DFT results

PdAuAg₆ [P-6m2, No. 187], neutral silver vacancy (site 2 of 2), 24-site supercell / rMS-RPBEl / DOS within ~0.4 eV of EF: 0.299 states/eV per atom
ScI₃ [R-3, No. 148], 2D slab, 4 ML / HISS / EA: 3.57 eV
Sc₂WBiO₈(0 1 0) surface [Cmmm, No. 65], d_slab = 10.3 Å / r2SCAN+rVV10 / computed E_gap: 0.00 eV
Fr₂MoOCl₅(1 0 0) surface [I4mm, No. 107], d_slab = 10.9 Å / hybrid DFT (HSE06) / magnetic moment per atom: 0.11 μB/atom